Computed values

crystal  system  theory  remark  result
interstitial O near the orthorhombic Hf$_{0.5}$Zr$_{0.5}$O$_{2}$(100)/amorphous SiO$_{2}$ interface  0.4 Å into the orthorhombic Hf0.5Zr0.5O2 from interface 1, bonded to 1 Hf + 2 O at charge +2, bonded to 1 Hf + 1 Si + 1 Zr at charge -2  HISS  one site in one model; the defect moves or rebonds away from this site; the same calculation in HSE06 missed its lab check  CTL (0/-2) relative to the o-Hf$_{0.5}$Zr$_{0.5}$O$_{2}$ VBM 2.66 eV
O vacancy plus H close to the interface between orthorhombic-phase Hf$_{0.5}$Zr$_{0.5}$O$_{2}$(100) and amorphous Al$_{2}$O$_{3}$  0.7 Å into the a-Al$_{2}$O$_{3}$ from interface 1  TASK  one site in one model; one charge is only metastable; the passivant doesn't stay bonded at the defect; the same calculation in HSE06 missed its lab check  CTL (+2/+1) relative to the o-Hf$_{0.5}$Zr$_{0.5}$O$_{2}$ VBM 0.45 eV